Relaxed structures from a DFT study of Si on C's site near the interface of nitrided SiO2 on the polar faces of 4H-SiC

They can include metastable forms and reference structures, such as a clean host or a free molecule. Learned potentials proposed many of the starting structures, and made any amorphous part.

A periodic cell (C82H3N13O62Si123, charge +4), relaxed in r2SCAN:
283
Lattice="11.0972 0 0 -0.4268 11.089 0 -0.4669 -0.38 26.8402" pbc="T T T"
Si 5.004 7.657 0.323
C 7.956 0.646 0.545
C 3.178 7.205 0.53
C 6.399 6.381 0.569
C 2.011 2.033 0.7
C 0.174 7.926 0.669
C 10.115 2.909 0.772
C 1.188 5.019 0.837
N 4.988 1.316 0.928
N 4.183 4.245 0.938
N 8.375 8.753 0.888
N 2.428 10.226 0.949
N 10.53 10.951 0.898
N 7.089 3.544 0.959
N 9.244 5.785 0.986
N 5.351 9.263 1.12
Si 9.72 1.117 1.299
Si 3.732 2.557 1.339
Si 1.962 8.524 1.301
Si 10.049 9.275 1.303
Si 7.172 9.968 1.319
Si 1.546 0.321 1.355
Si 6.673 1.852 1.35
Si 0.742 3.303 1.407
Si 8.773 4.095 1.409
Si 5.839 4.711 1.379
Si 2.917 5.462 1.368
Si -0.168 6.22 1.443
Si 8.059 7.037 1.363
Si 4.042 10.761 1.429
Si 5.052 8.029 2.765
C 1.564 0.388 3.248
C 9.694 1.157 3.208
C 6.707 1.849 3.242
C 3.7 2.616 3.242
C 2.846 5.553 3.244
C 1.917 8.511 3.212
C 10.1 9.251 3.214
C 7.181 10.095 3.208
C 0.734 3.334 3.278
C 8.827 4.082 3.282
C 5.876 4.799 3.254
C -0.11 6.277 3.297
C 8.034 7.036 3.252
C 4.109 10.809 3.282
Si 4.539 5.904 3.847
Si 6.276 0.161 3.906
Si 3.249 0.93 3.906
Si 0.291 1.623 3.883
Si 8.407 2.359 3.887
Si 5.423 3.07 3.889
Si 2.423 3.826 3.897
Si 10.541 4.56 3.911
Si 7.571 5.326 3.908
Si 1.576 6.793 3.896
Si 9.724 7.531 3.894
Si 6.915 8.368 3.923
Si 3.528 9.161 3.934
Si 0.675 9.761 3.874
Si 8.87 10.539 3.862
C 4.585 6.093 5.722
C 6.273 0.148 5.794
C 3.282 0.899 5.792
C 0.299 1.623 5.776
C 8.411 2.361 5.78
C 5.43 3.108 5.776
C 2.446 3.853 5.78
C 10.548 4.579 5.792
C 7.563 5.337 5.788
C 1.585 6.807 5.785
C 9.694 7.546 5.783
C 6.725 8.304 5.791
C 3.688 9.036 5.796
C 0.722 9.752 5.771
C 8.842 10.501 5.761
Si 1.575 0.388 6.404
Si 9.693 1.129 6.401
Si 6.71 1.876 6.42
Si 3.725 2.624 6.412
Si 0.735 3.349 6.404
Si 8.837 4.092 6.402
Si 5.866 4.837 6.4
Si 2.868 5.583 6.394
Si -0.128 6.309 6.406
Si 7.997 7.052 6.429
Si 5.002 7.809 6.386
Si 1.988 8.524 6.438
Si 10.116 9.268 6.415
Si 7.142 10.025 6.427
Si 4.136 10.761 6.431
C 1.582 0.381 8.284
C 9.691 1.122 8.278
C 6.705 1.882 8.306
C 3.733 2.623 8.289
C 0.738 3.354 8.285
C 8.829 4.106 8.275
C 5.846 4.844 8.29
C 2.887 5.583 8.274
C -0.131 6.324 8.282
C 7.988 7.059 8.313
C 4.995 7.795 8.283
C 2.001 8.527 8.325
C 10.12 9.275 8.307
C 7.13 10.015 8.31
C 4.137 10.748 8.317
Si -0.116 -0.092 8.944
Si 7.99 0.647 8.946
Si 5.001 1.385 8.948
Si 2.036 2.095 8.894
Si 10.097 2.853 8.871
Si 7.136 3.61 8.935
Si 4.151 4.345 8.945
Si 1.171 5.11 8.886
Si 9.275 5.815 8.94
Si 6.277 6.562 8.94
Si 8.418 8.786 8.95
Si 5.424 9.509 8.948
Si 3.294 7.295 8.952
Si 0.291 8.033 8.961
Si 2.43 10.251 8.964
C 10.084 2.855 10.719
C 1.169 5.128 10.746
C -0.109 -0.079 10.845
C 7.987 0.653 10.838
C 4.992 1.386 10.837
C 2.047 2.084 10.757
C 7.138 3.619 10.828
C 9.274 5.818 10.837
C 6.275 6.564 10.834
C 8.416 8.799 10.838
C 5.413 9.5 10.846
C 4.149 4.349 10.851
C 3.283 7.288 10.857
C 0.277 8.034 10.863
C 2.422 10.248 10.869
Si 0.722 3.364 11.163
Si 1.584 0.416 11.526
Si 9.705 1.168 11.458
Si 6.696 1.9 11.461
Si 3.701 2.626 11.481
Si 8.861 4.088 11.456
Si 5.861 4.846 11.495
Si 2.841 5.563 11.502
Si -0.124 6.298 11.506
Si 7.987 7.071 11.452
Si 4.983 7.772 11.509
Si 1.979 8.517 11.501
Si 10.115 9.304 11.497
Si 7.115 10.022 11.474
Si 4.135 10.749 11.479
C 0.746 3.333 12.886
C 9.73 1.185 13.349
C 6.69 1.901 13.322
C 8.003 7.074 13.309
C 3.696 2.629 13.378
C 8.91 4.06 13.367
C 5.911 4.846 13.4
C 2.83 5.516 13.429
C -0.119 6.26 13.448
C 4.975 7.735 13.422
C 1.975 8.496 13.374
C 10.118 9.329 13.396
C 7.113 10.022 13.353
C 4.143 10.728 13.36
C 1.597 0.428 13.5
Si 0.355 1.858 13.928
Si 2.21 3.758 13.92
Si -0.372 4.402 13.937
Si 7.665 5.352 13.949
Si 6.256 0.181 13.98
Si 3.333 0.908 14.035
Si 8.404 2.378 13.961
Si 5.422 3.148 14.026
Si 9.676 7.606 13.984
Si 6.699 8.281 14
Si 3.684 9.003 13.951
Si 8.802 10.572 13.977
Si 4.548 5.98 14.085
Si 1.568 6.755 14.11
Si 0.72 9.759 14.103
C 0.735 3.318 15.216
H 6.709 8.272 15.478
O 3.639 0.983 15.646
O 8.393 2.207 15.591
O 7.961 5.471 15.55
O 3.495 8.962 15.566
O 8.553 10.758 15.601
N 6.305 0.429 15.71
O 4.532 5.681 15.707
N 9.508 7.798 15.683
N 5.373 3.117 15.771
N 0.749 9.439 15.832
N 1.648 6.814 15.869
Si 7.926 0.771 16.238
Si 5.056 1.477 16.328
H 0.718 3.292 16.304
Si 2.151 8.455 16.329
Si 8.995 6.338 16.454
O 10.373 5.461 16.68
Si -0.614 8.795 16.724
Si 5.005 4.508 16.766
Si 0.623 6.263 17.187
O 6.13 5.198 17.703
O 0.044 7.694 17.729
O 7.914 0.884 17.811
O 8.234 6.792 17.768
O 2.619 8.424 17.845
O 9.775 9.719 17.834
O 4.903 1.52 17.934
O 3.919 3.933 17.859
Si 6.877 6.365 18.532
O 1.177 5.655 18.598
O 5.965 7.691 18.703
Si 4.008 2.596 18.794
O 0.296 0.661 18.881
O 2.535 1.999 19.049
Si 10.023 10.475 19.241
Si 7.631 0.387 19.32
Si 2.49 8.856 19.388
O 2.09 10.42 19.39
O 6.028 10.353 19.356
Si 1.74 0.735 19.622
O 9.011 -0.259 19.813
Si 5.548 8.844 19.763
O 7.437 5.794 19.926
Si 0.695 6.376 20.012
O 3.962 8.771 20.037
O 10.157 6.213 20.101
O 1.449 7.828 20.103
O 7.433 1.73 20.194
O 4.693 2.818 20.233
O -0.371 9.771 20.563
Si 8.816 5.517 20.722
O 8.942 3.898 20.879
O 1.438 0.81 21.231
O 6.262 8.451 21.161
Si 7.961 2.708 21.382
O 1.207 5.637 21.374
Si 5.169 2.572 21.749
Si 0.212 10.61 21.841
O 6.58 3.339 21.997
O 5.43 1.015 22.154
O 8.568 6.153 22.184
O 7.535 10.526 22.161
O 8.745 1.865 22.534
Si 6.636 9.242 22.496
O 10.529 -0.042 22.801
O 4.001 3.059 22.753
O 1.255 9.816 22.817
Si 8.994 0.337 23.007
Si 1.334 5.74 22.96
O 5.319 9.743 23.303
Si 7.731 6.683 23.42
O 2.54 6.8 23.388
O 7.465 8.259 23.445
Si 5.275 0.185 23.529
O 1.811 4.315 23.524
O 6.245 5.965 23.535
O 0.001 6.188 23.764
O 3.718 0.154 23.892
Si 3.159 3.59 23.994
Si 2.027 10.301 24.152
O 8.634 0.005 24.579
O 4.162 4.663 24.735
O 8.597 6.434 24.742
O 6.117 0.83 24.787
Si 5.35 5.714 24.815
Si 2.845 7.426 24.812
O 2.583 8.981 24.94
Si 10.113 6.034 25.05
O 1.51 0.066 25.146
O 2.639 2.49 25.062
O -0.071 2.106 25.192
O 8.238 2.359 25.356
O 10.009 4.445 25.422
O 4.506 7.184 25.351
Si 7.588 0.845 25.485
Si 1.407 1.603 25.653
Si 9.724 2.889 25.779
O 2.162 6.582 26.019
O 6.328 5.533 26.084
O -0.43 7.175 26.111
H 0.747 4.637 26.587

A periodic cell (C82H3N13O62Si123, charge +4), relaxed in r2SCAN:
283
Lattice="11.0972 0 0 -0.4268 11.089 0 -0.4669 -0.38 26.8402" pbc="T T T"
C 7.997 0.729 0.523
C 3.213 7.257 0.494
C 6.384 6.468 0.561
C 0.193 7.955 0.647
C 2.021 2.064 0.696
Si 5.041 7.879 0.709
N 5.428 9.645 0.699
C 10.128 2.956 0.769
C 1.207 5.058 0.846
N 5.007 1.396 0.909
N 8.378 8.807 0.859
N 2.458 10.265 0.922
N 10.546 10.985 0.889
N 7.094 3.613 0.961
N 4.186 4.282 0.952
N 9.249 5.833 0.989
Si 1.995 8.572 1.249
Si 7.121 10.05 1.179
Si 1.575 0.342 1.326
Si 9.73 1.161 1.274
Si 6.689 1.911 1.32
Si 3.747 2.589 1.326
Si 8.053 7.094 1.327
Si 10.049 9.311 1.259
Si 4.147 10.783 1.285
Si 0.756 3.332 1.397
Si 8.777 4.141 1.398
Si 5.832 4.774 1.379
Si 2.939 5.501 1.377
Si -0.159 6.25 1.431
Si 5.004 7.709 2.951
C 1.584 0.378 3.235
C 9.698 1.159 3.194
C 6.72 1.859 3.226
C 3.709 2.597 3.241
C 7.973 7.055 3.232
C 2.01 8.47 3.175
C 10.129 9.241 3.188
C 7.172 10.092 3.152
C 4.161 10.766 3.214
C 0.724 3.321 3.275
C 8.825 4.1 3.281
C 5.864 4.791 3.273
C 2.824 5.501 3.272
C -0.122 6.286 3.295
Si 8.867 10.541 3.83
Si 6.294 0.166 3.878
Si 3.272 0.903 3.882
Si 0.292 1.613 3.874
Si 8.41 2.368 3.876
Si 5.427 3.059 3.885
Si 2.407 3.793 3.902
Si 10.538 4.559 3.907
Si 7.547 5.329 3.912
Si 1.583 6.764 3.904
Si 9.71 7.542 3.887
Si 6.895 8.425 3.931
Si 0.702 9.766 3.864
Si 4.492 5.842 3.993
Si 3.561 9.192 3.965
C 8.839 10.489 5.741
C 6.28 0.142 5.78
C 3.293 0.876 5.777
C 0.302 1.605 5.77
C 8.414 2.356 5.775
C 5.432 3.091 5.78
C 2.439 3.828 5.791
C 10.547 4.569 5.792
C 7.551 5.33 5.797
C 4.564 6.03 5.837
C 1.589 6.789 5.795
C 9.686 7.537 5.775
C 6.719 8.302 5.794
C 3.692 9.03 5.803
C 0.728 9.733 5.759
Si 1.581 0.374 6.395
Si 9.692 1.118 6.39
Si 6.715 1.866 6.415
Si 3.727 2.605 6.411
Si 0.729 3.333 6.406
Si 8.834 4.086 6.401
Si 5.862 4.807 6.441
Si 2.856 5.547 6.441
Si -0.132 6.298 6.406
Si 7.99 7.042 6.429
Si 4.999 7.776 6.406
Si 1.987 8.504 6.442
Si 10.112 9.258 6.403
Si 7.139 10.022 6.426
Si 4.151 10.756 6.437
C 1.585 0.366 8.278
C 9.69 1.107 8.272
C 6.708 1.866 8.307
C 3.733 2.605 8.293
C 0.734 3.338 8.29
C 8.828 4.092 8.278
C 5.852 4.819 8.32
C 2.87 5.559 8.31
C -0.135 6.311 8.285
C 7.984 7.046 8.316
C 4.992 7.78 8.298
C 2.002 8.512 8.328
C 10.119 9.261 8.299
C 7.13 10.002 8.31
C 4.142 10.734 8.32
Si -0.115 -0.106 8.938
Si 7.991 0.634 8.944
Si 2.034 2.081 8.894
Si 10.095 2.837 8.87
Si 7.14 3.592 8.947
Si 1.159 5.095 8.901
Si 9.271 5.803 8.941
Si 6.277 6.546 8.95
Si 8.416 8.773 8.947
Si 5.003 1.371 8.951
Si 4.148 4.326 8.959
Si 3.29 7.278 8.963
Si 0.288 8.019 8.96
Si 5.425 9.495 8.953
Si 2.431 10.237 8.963
C 10.082 2.839 10.72
C -0.109 -0.095 10.842
C 7.988 0.637 10.838
C 4.992 1.372 10.841
C 2.046 2.068 10.761
C 7.141 3.602 10.838
C 1.16 5.112 10.76
C 9.271 5.804 10.841
C 6.273 6.55 10.843
C 8.415 8.785 10.837
C 5.413 9.486 10.85
C 4.147 4.332 10.863
C 3.281 7.274 10.866
C 0.275 8.02 10.864
C 2.422 10.234 10.869
Si 0.716 3.351 11.168
Si 1.582 0.401 11.529
Si 9.704 1.153 11.458
Si 6.696 1.884 11.465
Si 3.7 2.611 11.488
Si 8.861 4.075 11.46
Si 5.86 4.831 11.5
Si 2.837 5.547 11.509
Si -0.129 6.284 11.511
Si 7.986 7.057 11.455
Si 4.98 7.758 11.515
Si 1.976 8.502 11.505
Si 10.113 9.289 11.497
Si 7.114 10.007 11.476
Si 4.134 10.736 11.482
C 0.751 3.31 12.892
C 9.731 1.168 13.349
C 6.691 1.884 13.323
C 8.003 7.059 13.311
C 3.697 2.613 13.383
C 8.914 4.044 13.37
C 5.914 4.831 13.403
C 2.83 5.5 13.436
C 4.975 7.721 13.427
C 1.973 8.482 13.377
C 10.117 9.314 13.396
C 7.113 10.007 13.354
C 4.143 10.713 13.363
C 1.597 0.41 13.503
C -0.119 6.244 13.454
Si 0.355 1.839 13.935
Si 2.209 3.743 13.93
Si -0.372 4.39 13.948
Si 6.255 0.166 13.985
Si 3.333 0.893 14.043
Si 8.406 2.364 13.965
Si 5.423 3.137 14.034
Si 7.665 5.339 13.954
Si 9.673 7.594 13.991
Si 6.699 8.268 14.007
Si 3.68 8.989 13.958
Si 8.801 10.556 13.98
Si 4.549 5.968 14.092
Si 1.566 6.743 14.119
Si 0.716 9.743 14.11
C 0.732 3.303 15.221
H 6.711 8.259 15.484
O 8.396 2.191 15.591
O 7.959 5.455 15.554
O 3.487 8.954 15.57
O 8.554 10.743 15.602
N 6.306 0.416 15.711
O 3.642 0.972 15.651
O 4.539 5.671 15.711
N 9.501 7.785 15.686
N 5.381 3.107 15.774
N 0.741 9.425 15.836
N 1.647 6.803 15.872
Si 7.927 0.756 16.243
Si 5.06 1.467 16.334
H 0.713 3.279 16.309
Si 2.145 8.444 16.34
Si 8.992 6.324 16.462
O 10.373 5.448 16.672
Si -0.625 8.783 16.733
Si 5.012 4.5 16.775
Si 0.621 6.249 17.193
O 6.132 5.191 17.715
O 0.041 7.68 17.727
O 7.91 0.874 17.81
O 3.913 3.925 17.847
O 8.231 6.779 17.772
O 9.753 9.696 17.841
O 4.91 1.516 17.936
O 2.613 8.414 17.851
Si 6.875 6.362 18.549
O 1.179 5.64 18.596
O 5.963 7.688 18.703
O 0.293 0.64 18.84
Si 3.997 2.589 18.787
O 2.522 1.984 18.996
Si 10.015 10.469 19.241
Si 7.622 0.384 19.325
Si 2.482 8.846 19.398
O 6.024 10.346 19.353
O 2.086 10.411 19.389
Si 1.73 0.729 19.594
O 9.009 -0.247 19.814
Si 5.543 8.839 19.77
O 7.436 5.804 19.945
Si 0.693 6.356 20.017
O 3.956 8.762 20.036
O 10.154 6.201 20.085
O 1.44 7.813 20.102
O 7.416 1.735 20.179
O 4.661 2.816 20.227
O -0.371 9.783 20.563
Si 8.819 5.52 20.738
O 8.93 3.899 20.881
O 1.422 0.839 21.195
O 6.254 8.447 21.165
Si 7.936 2.714 21.373
O 1.198 5.601 21.364
Si 5.142 2.587 21.748
Si 0.213 10.641 21.833
O 6.556 3.352 21.968
O 5.412 1.032 22.151
O 8.607 6.173 22.195
O 7.558 10.489 22.168
O 8.707 1.86 22.522
Si 6.624 9.23 22.51
O 3.969 3.078 22.735
O 10.533 -0.001 22.79
O 1.267 9.864 22.8
Si 8.991 0.341 22.999
Si 1.332 5.755 22.953
O 2.483 6.851 23.342
O 5.314 9.773 23.29
Si 7.739 6.658 23.437
Si 5.273 0.208 23.533
O 6.331 5.837 23.543
O 7.413 8.225 23.463
O 1.817 4.348 23.557
O -0.019 6.193 23.731
O 3.722 0.176 23.919
Si 3.175 3.624 24.007
Si 2.027 10.317 24.156
O 8.645 0.036 24.579
O 4.205 4.649 24.744
Si 2.945 7.462 24.742
O 6.134 0.874 24.768
Si 5.32 5.799 24.777
O 8.625 6.482 24.766
O 2.536 8.989 24.93
Si 10.136 6.059 25.034
O 4.55 7.245 25.017
O 1.503 0.091 25.143
O 2.652 2.512 25.067
O -0.062 2.137 25.19
O 8.255 2.408 25.337
O 10.033 4.481 25.437
Si 7.601 0.897 25.467
Si 1.418 1.63 25.642
Si 9.738 2.925 25.771
O 2.299 6.609 26.002
O 6.27 5.663 26.094
O -0.349 7.185 26.099
H 0.773 4.674 26.595

A periodic cell (C82H3N13O62Si123), relaxed in r2SCAN:
283
Lattice="11.0972 0 0 -0.4268 11.089 0 -0.4669 -0.38 26.8402" pbc="T T T"
Si 4.998 7.978 0.34
C 8.001 0.734 0.549
C 3.194 7.324 0.559
C 2.031 2.087 0.702
C 0.166 7.984 0.69
N 5.392 9.679 0.675
C 10.139 2.973 0.796
N 5.019 1.444 0.901
N 4.162 4.333 0.916
C 1.19 5.097 0.869
N 8.374 8.834 0.895
N 2.449 10.289 0.917
N 10.551 11.002 0.903
N 7.152 3.6 1.012
N 9.175 5.87 1.018
Si 5.876 4.91 1.121
Si 7.115 10.054 1.237
Si 9.742 1.171 1.314
Si 3.771 2.648 1.345
C 6.107 6.904 1.273
Si 1.969 8.59 1.303
Si 10.044 9.328 1.318
Si 4.136 10.832 1.307
Si 1.579 0.36 1.365
Si 6.704 1.944 1.368
Si 0.767 3.361 1.425
Si 8.773 4.155 1.449
Si 2.944 5.539 1.408
Si -0.198 6.281 1.472
Si 7.994 7.168 1.49
Si 5.195 7.636 2.867
C 1.6 0.399 3.248
C 9.719 1.166 3.215
C 6.745 1.835 3.247
C 3.732 2.618 3.242
C 5.917 4.749 3.225
C 1.964 8.518 3.197
C 10.139 9.267 3.225
C 7.184 10.084 3.177
C 4.166 10.792 3.199
C 0.755 3.336 3.29
C 8.867 4.1 3.312
C 2.87 5.53 3.281
C -0.076 6.295 3.319
C 8.111 7.067 3.345
Si 3.662 9.093 3.773
Si 8.876 10.536 3.845
Si 6.308 0.146 3.875
Si 3.311 0.907 3.868
Si 0.322 1.623 3.885
Si 8.433 2.368 3.891
Si 5.478 3.081 3.862
Si 2.453 3.821 3.902
Si 10.573 4.572 3.928
Si 7.57 5.324 3.914
Si 4.595 5.829 3.948
Si 1.629 6.786 3.896
Si 9.774 7.545 3.936
Si 0.728 9.764 3.869
Si 6.942 8.372 3.965
C 3.754 8.998 5.71
C 6.309 0.135 5.779
C 3.324 0.876 5.768
C 0.329 1.614 5.779
C 8.441 2.357 5.787
C 5.465 3.087 5.775
C 2.472 3.832 5.792
C 10.581 4.577 5.809
C 7.584 5.331 5.809
C 4.609 6.027 5.819
C 1.626 6.791 5.79
C 9.742 7.545 5.817
C 6.765 8.3 5.83
C 0.761 9.744 5.767
C 8.868 10.493 5.758
Si 1.615 0.378 6.39
Si 9.72 1.121 6.397
Si 6.735 1.862 6.41
Si 3.762 2.602 6.398
Si 0.764 3.34 6.41
Si 8.862 4.091 6.406
Si 5.889 4.807 6.431
Si 2.903 5.554 6.422
Si -0.085 6.307 6.419
Si 8.032 7.046 6.438
Si 5.034 7.774 6.377
Si 2.046 8.514 6.396
Si 10.154 9.268 6.416
Si 7.169 10.018 6.433
Si 4.175 10.727 6.387
C 1.615 0.37 8.274
C 9.719 1.111 8.278
C 6.736 1.864 8.306
C 3.761 2.604 8.284
C 0.765 3.34 8.293
C 8.858 4.093 8.284
C 5.88 4.817 8.319
C 2.903 5.561 8.3
C -0.099 6.311 8.296
C 8.018 7.045 8.326
C 5.021 7.779 8.288
C 2.041 8.515 8.304
C 10.151 9.269 8.31
C 7.16 10.006 8.318
C 4.167 10.724 8.293
Si -0.086 -0.098 8.935
Si 8.016 0.638 8.942
Si 5.026 1.367 8.93
Si 2.064 2.083 8.885
Si 10.122 2.843 8.871
Si 7.162 3.594 8.94
Si 4.173 4.327 8.946
Si 1.192 5.096 8.898
Si 9.3 5.806 8.941
Si 6.301 6.548 8.938
Si 3.319 7.282 8.946
Si 0.325 8.027 8.947
Si 8.444 8.777 8.945
Si 5.448 9.495 8.937
Si 2.459 10.238 8.943
C 2.068 2.073 10.75
C 10.111 2.84 10.724
C -0.084 -0.091 10.843
C 8.014 0.639 10.839
C 5.017 1.367 10.831
C 7.164 3.6 10.837
C 1.188 5.109 10.76
C 9.297 5.804 10.844
C 6.298 6.549 10.839
C 8.441 8.784 10.839
C 5.438 9.487 10.842
C 4.17 4.33 10.857
C 3.304 7.275 10.859
C 0.306 8.023 10.86
C 2.448 10.232 10.861
Si 0.756 3.337 11.16
Si 9.734 1.149 11.445
Si 6.723 1.876 11.445
Si 8.89 4.068 11.448
Si 8.013 7.052 11.44
Si 1.614 0.398 11.501
Si 3.728 2.602 11.461
Si 5.888 4.825 11.478
Si 2.868 5.545 11.489
Si -0.097 6.281 11.493
Si 5.009 7.756 11.492
Si 2.01 8.499 11.487
Si 10.144 9.286 11.479
Si 7.143 10.003 11.456
Si 4.164 10.728 11.46
C 0.754 3.332 12.886
C 9.746 1.175 13.347
C 6.704 1.887 13.317
C 8.016 7.062 13.306
C 7.13 10.012 13.347
C 3.709 2.613 13.373
C 8.92 4.056 13.373
C 5.921 4.835 13.396
C 2.843 5.508 13.431
C 4.987 7.727 13.418
C 1.987 8.489 13.377
C 10.132 9.317 13.392
C 4.156 10.713 13.354
C 1.611 0.42 13.495
C -0.111 6.258 13.452
Si 6.274 0.162 13.948
Si 0.379 1.843 13.909
Si 8.425 2.362 13.937
Si 2.235 3.74 13.896
Si -0.354 4.388 13.912
Si 7.675 5.337 13.93
Si 3.702 8.986 13.935
Si 3.352 0.889 14.004
Si 5.441 3.13 13.991
Si 9.692 7.59 13.964
Si 6.716 8.268 13.976
Si 8.823 10.558 13.954
Si 4.568 5.967 14.055
Si 1.583 6.736 14.087
Si 0.737 9.749 14.074
C 0.76 3.307 15.207
H 6.725 8.262 15.457
O 3.649 0.967 15.632
O 8.402 2.194 15.58
O 7.939 5.471 15.55
O 3.501 8.94 15.562
O 8.569 10.742 15.593
N 6.315 0.408 15.695
O 4.556 5.682 15.697
N 9.505 7.795 15.678
N 5.388 3.104 15.756
N 0.75 9.435 15.828
N 1.634 6.799 15.873
Si 7.934 0.756 16.203
Si 5.068 1.462 16.29
H 0.747 3.282 16.297
Si 2.145 8.439 16.299
Si 8.973 6.343 16.439
Si 5.011 4.495 16.73
O 10.341 5.459 16.701
Si -0.617 8.796 16.704
Si 0.596 6.266 17.176
O 6.111 5.181 17.718
O 0.021 7.696 17.732
O 7.915 0.871 17.786
O 3.911 3.925 17.826
O 8.207 6.79 17.765
O 2.601 8.415 17.83
O 9.779 9.716 17.839
O 4.9 1.505 17.906
Si 6.85 6.366 18.523
O 1.103 5.665 18.621
Si 3.991 2.58 18.74
O 5.927 7.689 18.698
O 0.251 0.687 18.878
O 2.505 1.996 18.978
Si 9.995 10.485 19.239
Si 7.602 0.383 19.285
O 5.998 10.349 19.333
O 2.048 10.43 19.349
Si 2.449 8.864 19.358
Si 1.711 0.75 19.585
O 8.974 -0.263 19.803
Si 5.509 8.847 19.754
O 7.385 5.829 19.943
Si 0.617 6.416 20.014
O 3.919 8.788 20.021
O 1.389 7.864 20.085
O 7.385 1.724 20.158
O 4.646 2.78 20.195
O 10.073 6.253 20.163
O -0.393 9.818 20.579
Si 8.738 5.523 20.772
O 8.872 3.894 20.861
O 1.442 0.847 21.198
O 6.212 8.461 21.156
Si 7.884 2.703 21.36
O 1.138 5.7 21.373
Si 5.091 2.567 21.727
Si 0.207 10.669 21.847
O 6.501 3.352 21.947
O 5.405 1.029 22.159
O 7.593 10.431 22.183
O 8.434 6.06 22.263
O 8.644 1.841 22.505
Si 6.609 9.209 22.515
O 3.88 3.045 22.672
O 10.527 0.054 22.79
O 1.251 9.875 22.813
Si 8.97 0.339 23.023
Si 1.237 5.764 22.969
O 5.311 9.779 23.294
O 1.627 4.27 23.418
O 2.449 6.795 23.407
Si 7.63 6.589 23.539
O 7.334 8.16 23.467
Si 5.276 0.216 23.557
O 6.218 5.818 23.784
O -0.095 6.229 23.759
O 3.719 0.181 23.911
Si 3 3.589 23.898
Si 2.033 10.313 24.172
O 3.894 4.761 24.548
O 8.619 0.025 24.586
O 6.142 0.876 24.773
O 8.55 6.438 24.833
Si 2.867 7.402 24.823
O 2.621 8.975 24.878
O 2.565 2.481 24.977
Si 5.204 5.544 24.991
Si 10.084 6.067 25.106
O 1.499 0.067 25.152
O -0.097 2.102 25.201
O 8.263 2.393 25.335
O 10.026 4.47 25.432
O 4.511 7.151 25.36
Si 7.6 0.893 25.526
Si 1.382 1.609 25.677
Si 9.729 2.92 25.821
O 2.154 6.644 26.053
O -0.438 7.219 26.12
O 5.814 4.893 26.273
H 0.765 4.706 26.62
